formula  symmetry  system  functional  remark  result  measured
tetragonal hafnium dioxide (HfO2)  P42/nmc, no. 137  +1.5% shear strain between [100] and [001]  DFT (PBE)  without LO-TO splitting  highest phonon wavenumber at q = 0 (without LO–TO splitting) 659 cm^-1  unstrained HfO2 (monoclinic, P21/c): highest zone-centre phonon = 774 cm⁻¹ (highest Raman-active mode, Raman spectroscopy)
InGaSSe  -  sheet, +1% biaxial strain in its plane  DFT (PBEsol)  doubtful  E_vac − E_VBM 6.03 eV  -